First-principles data

With r2SCAN+U, we obtain for Na₃CaMgCr₃Si₈O₂₄ (P2, monoclinic) a quadrupole coupling size (Mg) of 1.97 MHz and a highest NQR line (Mg) of 0.577 MHz. Calculations on BaPdSn₂Ge (I4mm, tetragonal) with r2SCAN meta-GGA yield a unscreened plasma energy of free electrons of 4.26 eV, a least unscreened plasma energy over polarisations of 3.60 eV, a lowest plasmon of 12.08 eV, a sunlight absorbed by an opaque piece of 41 %, a daylight through a 10 nm film of 19 % and a width of hyperbolic range of 0.00 eV. With r2SCAN+U, we obtain for K2Ni(SeO4)2·6H2O (P21/c) an electrons per atom (filled shells, K 3p) of 6.0, a band centre from the valence band top (filled shells, K 3p) of -11.27 eV, an electrons per atom (filled shells, Ni 3d) of 8.2, a band centre from the valence band top (filled shells, Ni 3d) of -1.77 eV, an electrons per atom (filled shells, H 1s) of 0.4 and a band centre from the valence band top (filled shells, H 1s) of -6.98 eV. Calculations on Nb₃InC (Cmcm, orthorhombic) with r2SCAN meta-GGA yield a unscreened plasma energy of free electrons of 3.28 eV, a least unscreened plasma energy over polarisations of 2.75 eV, a lowest plasmon of 18.61 eV, a sunlight absorbed by an opaque piece of 45 %, a daylight through a 10 nm film of 23 % and a width of hyperbolic range of 0.00 eV. Calculations on PtSeS (P2₁/m, monoclinic) with r2SCAN+rVV10 yield a bulk over shear modulus of 1.48, a longitudinal sound speed of 3.23 km/s, a transverse sound speed of 1.93 km/s, a mean sound speed of 2.13 km/s, a Debye temperature of 234 K and a minimum lattice thermal conductivity of 0.53 W/(m K). With r2SCAN meta-GGA, we obtain for YPdAl11 (C2/m) a calculated band gap of 0.0 eV. Calculations on Ac₃SnN (Pm3̄m, cubic) with r2SCAN+rVV10 yield a nearest neighbours (Ac–N) of 2.65 Å and a nearest neighbours (Ac–Sn) of 3.75 Å. Calculations on LiCe2ScS5 (Cmc21) with r2SCAN meta-GGA yield a magnetisation of 0.12 T.